Computed values

compound; symmetry; case; theory; remark; result
dehydroxylated α-quartz SiO2(0001) with a siloxane-bridge termination; -; "band of the C-C stretch of CH3 bonded to C (mixed with the N-C stretch of CH2 bonded to C and N; 3 modes per cell) at the reacting site after the step Hf(NEtMe)4 → Hf(NEtMe)3* + NEtMe*, 1.4 nm² supercell"; r2SCAN+rVV10; "not checked against measurements; the product may have lower forms"; infrared intensity (per cell, field normal to the surface) 80 km/mol
H-passivated Si(111) (initially one H per top-layer Si) with HF added at a coverage of 1.7 nm⁻²; -; recoil ejection of Si(SiH)F2 from the surface, 1.15 nm² cell, 0 K, initial velocity along the outward normal given to the whole Si(SiH)F2 unit, which is anchored by 3 Si-Si bonds and whose Si sits 2.98 Å below the top atom; r2SCAN molecular dynamics; "this method missed its lab check on differences between elements' cohesive energies; a weaker kick already tears the group apart; the threshold for a recoil of one of its atoms alone could be quite different"; "threshold recoil energy (at which the Si leaves as SiF2(SiH)) 24.3 eV; ratio of the threshold recoil energy to the frozen-atom removal energy 3.41"
a-InGaO (In:Ga = 2:1); -; "O atom (bonded to 3 In and 1 Ga; 3.86 Å from the defect) at an O vacancy holding one H (charge +1; as H on metal; the missing O was bonded to 4 In; nearest metals In at 2.0 Å, In at 2.2 Å, In at 2.3 Å, In at 2.6 Å and In at 3.6 Å)"; r2SCAN; "such values missed their lab check; a learned potential made the glass"; "quadrupole coupling C_Q of ¹⁷O -1.88 MHz; field-gradient asymmetry η 0.67"
amorphous indium gallium zinc oxide with an atomic ratio of In:Ga:Zn = 2:1:2; -; In atom (bonded to 6 O at 2.07 to 2.30 Å), defect-free, melt-quenched sample 7; LAK on r2SCAN geometries; "such values missed their lab check, which had only other elements; a learned potential made the glass"; quadrupole coupling C_Q of ¹¹⁵In -133 MHz
product complex of the gas-phase ligand exchange Sb(N(CH3)2)3 + AlCl3 → Sb(N(CH3)2)2Cl + Al(N(CH3)2)Cl2; -; multiplicity: singlet; PW6B95-D3(BJ)//ωB97X-D3(BJ); not checked against measurements; enthalpy at 298 K relative to the separated reactants -209.9 kJ/mol
CH3F/monoclinic HfO2(-111) adsorption system, bare surface; -; 0.76 intact molecules per nm²; HSE06-D3//r2SCAN+rVV10; not checked against measurements; adsorption energy (negative if bound) -0.70 eV
bare a-Al2O3 surface; -; intact adsorbed pyridine, surface coverage 0.90 nm⁻²; r2SCAN on r2SCAN+rVV10 geometries; "one small patch, and a learned potential made the glass; a bond of the surface opens"; shift of the vacuum level by the adsorbate (relative to the adsorbate-free surface) -1.71 eV
zincblende SiGe; F-43m, cubic; B–vacancy defect pair (B_Si–v_Si), ordered-alloy cell, N↑ − N↓ equivalent to 0 μB with defect charge +1 and 1 μB with defect charge 0; HISS; "the same atoms are lower as another defect; such values missed their lab check"; "relaxation energy (charge +1, from the geometry of charge 0) 0.16 eV; Huang Rhys factor (charge +1, from the geometry of charge 0) 15; effective phonon energy (charge +1, along the +1/0 configuration coordinate) 10 meV; relaxation energy (charge 0, from the geometry of charge +1) 0.08 eV; Huang Rhys factor (charge 0, from the geometry of charge +1) 8.9; effective phonon energy (charge 0, along the +1/0 configuration coordinate) 9 meV"
a-GaZnO (Ga:Zn = 2:1); -; "O atom (bonded to 2 Ga and 1 Zn; to 2 Ga without the defect; 3.05 Å from the defect) at interstitial H (charge +1; as a hydroxyl; nearest metals Ga at 2.4 Å, Ga at 2.6 Å, Zn at 2.6 Å, Ga at 2.6 Å and Zn at 3.2 Å)"; HSE06 on r2SCAN geometries; "such values missed their lab check; a learned potential made the glass"; quadrupole coupling C_Q of ¹⁷O 6.41 MHz
AlAs (aluminium arsenide); -; vacancy–H defect pair (v_Al–H_i), lowest-energy configuration for each charge state; HSE06; not checked against measurements; "transition level above valence band (-1/-2) 1.03 eV; pressure coefficient of the transition level's height above the valence band (-1/-2) -11 meV/GPa; pressure coefficient of the transition level's depth below the conduction band (-1/-2) -9 meV/GPa"
4H-carborundum; P63mc, hexagonal; N–N defect pair (N_C–N_i), lowest-energy configuration for each charge state; r2SCAN; "its two charges lie on unlike sites or axes; not checked against measurements"; "transition level above valence band (+1/0) 0.46 eV; pressure coefficient of the transition level's height above the valence band (+1/0) 5 meV/GPa; pressure coefficient of the transition level's depth below the conduction band (+1/0) -3 meV/GPa"
Ti substituting for Si at the coincidence interface of tetragonal WSi2(110) with Ta-terminated WC-type TaN(0001); -; one solute atom per 0.71 nm², with TaN strained 3.1% and 2.3% to fit a 4:9 surface-cell match at 0.2° rotation; PBEsol; "the same calculation in r2SCAN missed its lab check; an idealized interface, with no sites tried inside the TaN; the conductor would break within itself first"; Rice-Wang change in the work of separation per solute atom (negative if embrittling) (solute on the WSi2 fracture surface) -0.50 eV
Ru(acac)2(CO)2* → Ru(acac)(CO)2* + acac* on Ru(0001) with 7.5 O nm⁻² preadsorbed; -; 1.59 nm² cell, acac: acetylacetonate; RPBE//rev-vdW-DF2; "only an estimate, as no saddle converged; the reactant is unbound in this method, so this means little"; activation barrier from the adsorbed reactant 0.75 eV
AlN in the flat-layer P6_3/mmc-type hexagonal structure (planarity imposed), with Mg on 8.33% and Hf on 8.33% of cation sites; -; in-plane cell vectors of the wurtzite phase's (0001) plane scaled by +3% biaxial strain, one special quasi-random Al40Mg4Hf4N48 cell; r2SCAN; not checked against measurements; energy relative to the wurtzite film 141.1 meV per formula unit
ZnTe:N (F-43m, N_N = 5.6×10²⁰ cm⁻³, 3.12% of Te sites); -; ordered doping with neutral centers, lattice parameters constrained to undoped r2SCAN+rVV10 values, excluding spin-orbit coupling; r2SCAN; the same calculation in HSE06 missed its lab check; theoretical change in the band gap on doping (between the host-like band edges) -0.448 eV
gaseous InCl2(NH2); -; name: amidodichloroindium; binary-encounter-Bethe (BEB) theory on G0W0 levels//ωB97X-D3(BJ); not checked against measurements; "total electron-impact ionization cross section at 12 eV 0.252 Å²; total electron-impact ionization cross section at 15 eV 2.09 Å²; total electron-impact ionization cross section at 20 eV 5.19 Å²; total electron-impact ionization cross section at 30 eV 9.26 Å²; total electron-impact ionization cross section at 50 eV 12.7 Å²; total electron-impact ionization cross section at 70 eV 13.4 Å²"